Computed values

Compound, Symmetry, Functional, Remark, Result
Lu1 O3 Sc1, "P63cm, no. 185", DD-RSH-CAM with spin-orbit coupling, -, "calculated bandgap difference (lowest direct − fundamental, DD-RSH-CAM) 0.00 eV"
PbSe(100)/SrSe(100) interface, -, r²SCAN+rVV10 with HSE06 band edges, -, valence band discontinuity ΔEv (positive if higher in the film) 1.33 eV; conduction band discontinuity ΔEc (positive if higher in the film) -1.30 eV
Li3NbO4(100) grown on PdSe2(001), -, r²SCAN+rVV10, -, work of separation W_sep 0.435 J m-2; shortest nearest-neighbour distance across the interface 2.74 angstrom; interfacial dipole energy -0.103 eV
"P63mc ZnO(0001)B on P63/mmc MoS2(0001), fit 2", -, r²SCAN+rVV10 with HSE06 band edges, -, valence band discontinuity ΔEv (positive if higher in the film) 0.138 eV; conduction band discontinuity ΔEc (positive if higher in the film) 1.21 eV
keatite (SiO2), -, DFT (PBEsol), -, magnetization M 0.00 μB per atom
C2/m Al2O3(100) on F-43m AlP(110), -, r²SCAN+rVV10, -, work of separation W_sep 0.457 J m-2; shortest nearest-neighbour distance across the interface 1.91 angstrom; interfacial dipole energy -1.02 eV
Ac1 Ba1 Fe2 O5, "P4/mmm, no. 123", r2SCAN meta-GGA, -, max. atomic moment 3.56 μ_B; magnetic polarization J 0.00 T; energy gain of the FM state over the most stable alternative spin configuration -184 meV per magnetic atom
"BaF2(110) grown on cubic C(110), coincidence cell 3", -, r²SCAN+rVV10, -, shortest nearest-neighbour distance across the interface 3.11 angstrom
"BaF2(110) grown on Ba2ZrO4(001), coincidence cell 2", -, r²SCAN+rVV10, -, work of separation W_sep 0.518 J m-2; shortest nearest-neighbour distance across the interface 2.65 angstrom; interfacial dipole energy 0.0716 eV
Zr3Al3C5(0001) grown on K2Te(111), -, r²SCAN+rVV10, -, shortest nearest-neighbour distance across the interface 3.02 angstrom; interfacial dipole energy 1.87 eV
CaF2(111) grown on SnSe2(0001), -, r²SCAN+rVV10, -, work of separation W_sep 0.305 J m-2; shortest nearest-neighbour distance across the interface 3.35 angstrom; interfacial dipole energy 0.233 eV
"SrTl(100) grown on SrTiO3(100), coincidence cell 3", -, r²SCAN+rVV10, -, shortest nearest-neighbour distance across the interface 2.59 angstrom; interfacial dipole energy -0.878 eV
ilmenite-type CaSnO3(10-14)/BaWO4(001) interface, -, r²SCAN+rVV10 with HSE06 band edges, -, valence band discontinuity ΔEv (positive if higher in the film) 0.593 eV; conduction band discontinuity ΔEc (positive if higher in the film) -0.820 eV
In(110) grown on RbBr(100), -, r²SCAN+rVV10, this method failed a lab check: work of separation, work of separation W_sep 0.234 J m-2
interface between a-Hf2La2O7 and 4H-SiC, -, r2SCAN meta-GGA, a learned potential made the glass, density of the dielectric 7.39 g cm⁻³; insulator ε∞ 4.08
cubic CdS(110) grown on orthorhombic SrZrO3(001), -, r²SCAN+rVV10, -, work of separation W_sep 1.17 J m-2; shortest nearest-neighbour distance across the interface 2.32 angstrom; interfacial dipole energy 0.940 eV